DFT results

Ho2RhSi3 (No. 194)
functional: r2SCAN
mean Ho Bader volume: 15.8 Å^3
mean Rh Bader volume: 22.6 Å^3
mean Si Bader volume: 19.2 Å^3

Hf3Ir3GaGe2 (No. 189)
functional: r2SCAN
mean Hf Bader volume: 13.3 Å^3
mean Ir Bader volume: 20.8 Å^3
mean Ga Bader volume: 11.9 Å^3
mean Ge Bader volume: 16.5 Å^3

Ba2VF6 (P21/c)
functional: r2SCAN+U
mean Ba Bader volume: 23.9 Å^3
mean V Bader volume: 10.0 Å^3
mean F Bader volume: 15.8 Å^3

Ti3VN4 (No. 221)
functional: r2SCAN
mean Ti Bader volume: 7.6 Å^3
mean V Bader volume: 8.0 Å^3
mean N Bader volume: 11.1 Å^3

VCoCuAl (No. 216)
functional: r2SCAN
mean V Bader volume: 10.1 Å^3
mean Co Bader volume: 17.0 Å^3
mean Cu Bader volume: 14.9 Å^3
mean Al Bader volume: 6.5 Å^3

Ag2Au3Sn (No. 65)
functional: r2SCAN
mean Ag Bader volume: 16.2 Å^3
mean Au Bader volume: 20.1 Å^3
mean Sn Bader volume: 17.9 Å^3

Chevrel phase HoMo6Se8
functional: r2SCAN
mean Ho Bader volume: 16.9 Å^3
mean Mo Bader volume: 14.2 Å^3
mean Se Bader volume: 25.7 Å^3

Fe3Rh5 (Cmmm)
functional: r2SCAN
mean Fe Bader volume: 10.1 Å^3
mean Rh Bader volume: 15.6 Å^3

RuIrSb6 (No. 12)
functional: r2SCAN+rVV10
mean Ru Bader volume: 19.7 Å^3
mean Ir Bader volume: 22.8 Å^3
mean Sb Bader volume: 26.1 Å^3

Sr6NiIr (C2/m)
functional: r2SCAN+rVV10
mean Sr Bader volume: 35.1 Å^3
mean Ni Bader volume: 54.6 Å^3
mean Ir Bader volume: 60.9 Å^3

Ba6Ge2ON (P21/c)
functional: r2SCAN+rVV10
mean Ba Bader volume: 29.2 Å^3
mean Ge Bader volume: 49.2 Å^3
mean O Bader volume: 16.6 Å^3
mean N Bader volume: 18.9 Å^3

ZnMnCr2F8 (No. 12)
functional: r2SCAN+U
mean Zn Bader volume: 8.8 Å^3
mean Mn Bader volume: 10.3 Å^3
mean Cr Bader volume: 10.7 Å^3
mean F Bader volume: 13.9 Å^3

CaHg2 (No. 191)
functional: r2SCAN
mean Ca Bader volume: 14.9 Å^3
mean Hg Bader volume: 30.4 Å^3

MnPd4Pt (No. 10)
functional: r2SCAN
mean Mn Bader volume: 10.6 Å^3
mean Pd Bader volume: 15.3 Å^3
mean Pt Bader volume: 17.8 Å^3

Gd3Al4CmO12 (No. 6)
functional: r2SCAN
mean Gd Bader volume: 13.5 Å^3
mean Al Bader volume: 3.1 Å^3
mean Bader volume per curium atom: 15.4 Å^3
mean O Bader volume: 11.7 Å^3

C24H16F4N2O4 (No. 2)
functional: r2SCAN+rVV10
mean C Bader volume: 9.4 Å^3
mean H Bader volume: 5.5 Å^3
mean O Bader volume: 18.0 Å^3
mean N Bader volume: 13.5 Å^3
mean F Bader volume: 15.1 Å^3